Simulation summary

Crystal & Case & Functional & Remark & Result \\
\hline
AlN & vacancy–Zr defect pair (v$_{\mathrm{Al}}$–Zr$_{\mathrm{Al}}$), charge +1, spin 3/2, about Cs symmetry, nucleus: N with 2 Al at 1.84 to 1.85 Å and 1 Zr at 1.96 Å, 3.27 Å from the atom with the most spin & HSE06 & the ground state is unsure; the sign means little, as η is near 1 & quadrupole coupling eQVzz/h of ¹⁴N -1.55 MHz; field-gradient asymmetry η 0.94 \\
GaN & Cd–As defect pair (Cd$_{\mathrm{Ga}}$–As$_{\mathrm{N}}$), charge 0, spin 1/2, about Cs symmetry, nucleus: N with 4 Ga at 1.94 to 1.96 Å, 3.2 Å from the atom with the most spin, mean of 2 alike & r2SCAN on HSE06 geometries & - & quadrupole coupling eQVzz/h of ¹⁴N 0.47 MHz; net spin on the atom (in its Voronoi cell) 0.050 electrons \\